Calculated properties

La$_{4}$O$_{4}$Se$_{3}$ (Amm2, no. 38)
functional: r2SCAN+rVV10
density: 6.19 g/cm³
energy above competing phases: -36 meV/atom
cohesive energy: 6.47 eV/atom
experiment: density 6.19 g/cm³ (single crystal, directly measured density)

Ti$_{2}$Zr$_{2}$LaSrBa$_{2}$N$_{8}$ (P4mm, no. 99)
functional: r2SCAN+rVV10
density: 5.79 g/cm³
energy above competing phases: 82 meV/atom
cohesive energy: 6.02 eV/atom
states at Fermi level: 0.24 per eV per atom